Computed values

When beta-AuSe [C2/m, #12] (temperature: 300) is calculated with Boltzmann equation in PET-OMAD, on a structure that the potential relaxed and DFT didn't, the mean ratio of phonon linewidth to phonon frequency at 300 K from the Boltzmann equation with MLIP force constants is 0.97 %, the off-diagonal fraction κOD/κL at 300 K (phonon Boltzmann transport, MLFF) is 0.92 %, the Γ_4ph/Γ_total of heat-carrying modes (300 K, BTE, ML potential) is 16.0 % and the κ-weighted median phonon MFP (MLIP, BTE, 300 K) is 19.8 nm.
When Co2FeO4 [Imma] (temperature: 300, grain: 50) is calculated with Boltzmann equation in PET-OMat, on a structure that the potential relaxed and DFT didn't, the mean ratio of phonon linewidth to phonon frequency at 300 K from the Boltzmann equation with MLIP force constants is 0.82 %, the off-diagonal fraction κOD/κL at 300 K (phonon Boltzmann transport, MLFF) is 1.05 %, the Γ_4ph/Γ_total of heat-carrying modes (300 K, BTE, ML potential) is 2.9 % and the κ-weighted median phonon MFP (MLIP, BTE, 300 K) is 111.0 nm.
We ran Boltzmann equation in PET-OMat, on a structure that the potential relaxed and DFT didn't on Ba5Pa3O12 [P-62m] (temperature: 300, grain: 20) and found that its mean ratio of phonon linewidth to phonon frequency at 300 K from the Boltzmann equation with MLIP force constants is 3.37 %, its off-diagonal fraction κOD/κL at 300 K (phonon Boltzmann transport, MLFF) is 11.64 %, its Γ_4ph/Γ_total of heat-carrying modes (300 K, BTE, ML potential) is 4.7 % and its κ-weighted median phonon MFP (MLIP, BTE, 300 K) is 13.4 nm.
When monoclinic Ti3Pb2O8 [C2/m, #12] (temperature: 300) is calculated with Boltzmann equation in PET-MAD, on a structure that the potential relaxed and DFT didn't, the mean ratio of phonon linewidth to phonon frequency at 300 K from the Boltzmann equation with MLIP force constants is 8.60 %.
We ran Boltzmann equation in PET-MAD, on a structure that the potential relaxed and DFT didn't on rhombohedral CdHgSeS [R3m, #160] (temperature: 300) and found that its mean ratio of phonon linewidth to phonon frequency at 300 K from the Boltzmann equation with MLIP force constants is 10.09 %.
We ran Boltzmann equation in PET-OMat, on a structure that the potential relaxed and DFT didn't on triclinic Mn7P6O24 [P-1, #2] (temperature: 300) and found that its mean ratio of phonon linewidth to phonon frequency at 300 K from the Boltzmann equation with MLIP force constants is 5.70 %, its off-diagonal fraction κOD/κL at 300 K (phonon Boltzmann transport, MLFF) is 50.87 %, its Γ_4ph/Γ_total of heat-carrying modes (300 K, BTE, ML potential) is 11.6 % and its κ-weighted median phonon MFP (MLIP, BTE, 300 K) is 1.6 nm.
We ran Boltzmann equation in PET-OMat, on a structure that the potential relaxed and DFT didn't on triclinic MoInO3 [P-1, #2] (temperature: 300) and found that its mean ratio of phonon linewidth to phonon frequency at 300 K from the Boltzmann equation with MLIP force constants is 3.28 %, its off-diagonal fraction κOD/κL at 300 K (phonon Boltzmann transport, MLFF) is 14.46 %, its Γ_4ph/Γ_total of heat-carrying modes (300 K, BTE, ML potential) is 14.8 % and its κ-weighted median phonon MFP (MLIP, BTE, 300 K) is 20.3 nm.
We ran Boltzmann equation in PET-MAD, on a structure that the potential relaxed and DFT didn't on tetragonal CaGeN [P4/nmm, #129] (temperature: 300) and found that its mean ratio of phonon linewidth to phonon frequency at 300 K from the Boltzmann equation with MLIP force constants is 1.63 %, its off-diagonal fraction κOD/κL at 300 K (phonon Boltzmann transport, MLFF) is 2.70 %, its Γ_4ph/Γ_total of heat-carrying modes (300 K, BTE, ML potential) is 13.6 % and its κ-weighted median phonon MFP (MLIP, BTE, 300 K) is 11.5 nm.
We ran Boltzmann equation in PET-OMat, on a structure that the potential relaxed and DFT didn't on triclinic V2Si2O7 [P-1, #2] (temperature: 300) and found that its mean ratio of phonon linewidth to phonon frequency at 300 K from the Boltzmann equation with MLIP force constants is 2.08 %, its off-diagonal fraction κOD/κL at 300 K (phonon Boltzmann transport, MLFF) is 5.19 %, its Γ_4ph/Γ_total of heat-carrying modes (300 K, BTE, ML potential) is 7.4 % and its κ-weighted median phonon MFP (MLIP, BTE, 300 K) is 31.2 nm.
We ran Boltzmann equation in PET-OMat, on a structure that the potential relaxed and DFT didn't on wolframite-type MoMnO4 (temperature: 300) and found that its mean ratio of phonon linewidth to phonon frequency at 300 K from the Boltzmann equation with MLIP force constants is 2.69 %, its off-diagonal fraction κOD/κL at 300 K (phonon Boltzmann transport, MLFF) is 9.16 %, its Γ_4ph/Γ_total of heat-carrying modes (300 K, BTE, ML potential) is 5.3 % and its κ-weighted median phonon MFP (MLIP, BTE, 300 K) is 10.2 nm.
We ran Boltzmann equation in PET-OMat, on a structure that the potential relaxed and DFT didn't on Sc4V2O9 [P-3c1] (temperature: 300, grain: 50) and found that its mean ratio of phonon linewidth to phonon frequency at 300 K from the Boltzmann equation with MLIP force constants is 1.95 %, its off-diagonal fraction κOD/κL at 300 K (phonon Boltzmann transport, MLFF) is 10.90 %, its Γ_4ph/Γ_total of heat-carrying modes (300 K, BTE, ML potential) is 4.4 % and its κ-weighted median phonon MFP (MLIP, BTE, 300 K) is 25.8 nm.
When alpha-MnMoO4-type VCrO4 [C2/m, #12] (temperature: 300) is calculated with Boltzmann equation in PET-OMat, on a structure that the potential relaxed and DFT didn't, the mean ratio of phonon linewidth to phonon frequency at 300 K from the Boltzmann equation with MLIP force constants is 1.78 %, the off-diagonal fraction κOD/κL at 300 K (phonon Boltzmann transport, MLFF) is 7.14 %, the Γ_4ph/Γ_total of heat-carrying modes (300 K, BTE, ML potential) is 13.2 % and the κ-weighted median phonon MFP (MLIP, BTE, 300 K) is 59.2 nm.
When rhombohedral CoMgF6 [R-3, #148] (temperature: 300) is calculated with Boltzmann equation in PET-OMat, on a structure that the potential relaxed and DFT didn't, the mean ratio of phonon linewidth to phonon frequency at 300 K from the Boltzmann equation with MLIP force constants is 3.31 %, the off-diagonal fraction κOD/κL at 300 K (phonon Boltzmann transport, MLFF) is 6.74 %, the Γ_4ph/Γ_total of heat-carrying modes (300 K, BTE, ML potential) is 13.6 % and the κ-weighted median phonon MFP (MLIP, BTE, 300 K) is 23.1 nm.
We ran Boltzmann equation in PET-OMat, on a structure that the potential relaxed and DFT didn't on cubic PdMgTe [F-43m, #216] (temperature: 300) and found that its mean ratio of phonon linewidth to phonon frequency at 300 K from the Boltzmann equation with MLIP force constants is 3.10 %, its off-diagonal fraction κOD/κL at 300 K (phonon Boltzmann transport, MLFF) is 3.48 %, its Γ_4ph/Γ_total of heat-carrying modes (300 K, BTE, ML potential) is 20.2 % and its κ-weighted median phonon MFP (MLIP, BTE, 300 K) is 18.1 nm.
When orthorhombic Al4NiY [Cmcm, #63] (temperature: 300) is calculated with Boltzmann equation in PET-MAD, on a structure that the potential relaxed and DFT didn't, the mean ratio of phonon linewidth to phonon frequency at 300 K from the Boltzmann equation with MLIP force constants is 0.99 %, the off-diagonal fraction κOD/κL at 300 K (phonon Boltzmann transport, MLFF) is 3.24 %, the Γ_4ph/Γ_total of heat-carrying modes (300 K, BTE, ML potential) is 5.0 % and the κ-weighted median phonon MFP (MLIP, BTE, 300 K) is 31.9 nm.
When monoclinic V2CoMgBa2F14 [C2/c, #15] (temperature: 300) is calculated with Boltzmann equation in PET-OMat, on a structure that the potential relaxed and DFT didn't, the mean ratio of phonon linewidth to phonon frequency at 300 K from the Boltzmann equation with MLIP force constants is 7.34 %, the off-diagonal fraction κOD/κL at 300 K (phonon Boltzmann transport, MLFF) is 58.85 %, the Γ_4ph/Γ_total of heat-carrying modes (300 K, BTE, ML potential) is 11.2 % and the κ-weighted median phonon MFP (MLIP, BTE, 300 K) is 3.0 nm.
We ran Boltzmann equation in PET-OMat, on a structure that the potential relaxed and DFT didn't on tetragonal WNiSr2O6 [I4/m, #87] (temperature: 300) and found that its mean ratio of phonon linewidth to phonon frequency at 300 K from the Boltzmann equation with MLIP force constants is 5.06 %, its off-diagonal fraction κOD/κL at 300 K (phonon Boltzmann transport, MLFF) is 20.10 %, its Γ_4ph/Γ_total of heat-carrying modes (300 K, BTE, ML potential) is 16.6 % and its κ-weighted median phonon MFP (MLIP, BTE, 300 K) is 2.7 nm.
When cubic Y2EuO4 [Fd-3m, #227] (temperature: 300, grain: 20) is calculated with Boltzmann equation in PET-OMat, on a structure that the potential relaxed and DFT didn't, the mean ratio of phonon linewidth to phonon frequency at 300 K from the Boltzmann equation with MLIP force constants is 1.79 %, the off-diagonal fraction κOD/κL at 300 K (phonon Boltzmann transport, MLFF) is 4.66 %, the Γ_4ph/Γ_total of heat-carrying modes (300 K, BTE, ML potential) is 5.6 % and the κ-weighted median phonon MFP (MLIP, BTE, 300 K) is 49.8 nm.
When monoclinic PtCu2Y2SrBa2O10 [C2/m, #12] (temperature: 300) is calculated with Boltzmann equation in PET-OMat, on a structure that the potential relaxed and DFT didn't, the mean ratio of phonon linewidth to phonon frequency at 300 K from the Boltzmann equation with MLIP force constants is 2.71 %, the off-diagonal fraction κOD/κL at 300 K (phonon Boltzmann transport, MLFF) is 14.45 %, the Γ_4ph/Γ_total of heat-carrying modes (300 K, BTE, ML potential) is 5.7 % and the κ-weighted median phonon MFP (MLIP, BTE, 300 K) is 10.0 nm.
When calcite-type VBO3 [R-3c, #167] (temperature: 300, grain: 50) is calculated with Boltzmann equation in PET-OMat, on a structure that the potential relaxed and DFT didn't, the mean ratio of phonon linewidth to phonon frequency at 300 K from the Boltzmann equation with MLIP force constants is 0.64 %, the off-diagonal fraction κOD/κL at 300 K (phonon Boltzmann transport, MLFF) is 1.63 %, the Γ_4ph/Γ_total of heat-carrying modes (300 K, BTE, ML potential) is 4.3 % and the κ-weighted median phonon MFP (MLIP, BTE, 300 K) is 39.6 nm.
When cubic V2TiO4 [Fd-3m, #227] (temperature: 300) is calculated with Boltzmann equation in PET-OMat, on a structure that the potential relaxed and DFT didn't, the mean ratio of phonon linewidth to phonon frequency at 300 K from the Boltzmann equation with MLIP force constants is 0.76 %, the off-diagonal fraction κOD/κL at 300 K (phonon Boltzmann transport, MLFF) is 2.44 %, the Γ_4ph/Γ_total of heat-carrying modes (300 K, BTE, ML potential) is 3.9 % and the κ-weighted median phonon MFP (MLIP, BTE, 300 K) is 60.5 nm.
We ran Boltzmann equation in PET-OMAD, on a structure that the potential relaxed and DFT didn't on monoclinic Rb2GeS3 [C2/m, #12] (temperature: 300) and found that its mean ratio of phonon linewidth to phonon frequency at 300 K from the Boltzmann equation with MLIP force constants is 9.17 %.
We ran Boltzmann equation in PET-MAD, on a structure that the potential relaxed and DFT didn't on Hg2Ge2AsP3 [C2] (temperature: 300) and found that its mean ratio of phonon linewidth to phonon frequency at 300 K from the Boltzmann equation with MLIP force constants is 1.27 %, its off-diagonal fraction κOD/κL at 300 K (phonon Boltzmann transport, MLFF) is 1.44 %, its Γ_4ph/Γ_total of heat-carrying modes (300 K, BTE, ML potential) is 19.6 % and its κ-weighted median phonon MFP (MLIP, BTE, 300 K) is 136.2 nm.
When rhombohedral Sn2Te3 [R-3m, #166] (temperature: 300) is calculated with Boltzmann equation in PET-MAD, on a structure that the potential relaxed and DFT didn't, the mean ratio of phonon linewidth to phonon frequency at 300 K from the Boltzmann equation with MLIP force constants is 1.40 %, the off-diagonal fraction κOD/κL at 300 K (phonon Boltzmann transport, MLFF) is 1.95 %, the Γ_4ph/Γ_total of heat-carrying modes (300 K, BTE, ML potential) is 9.3 % and the κ-weighted median phonon MFP (MLIP, BTE, 300 K) is 43.7 nm.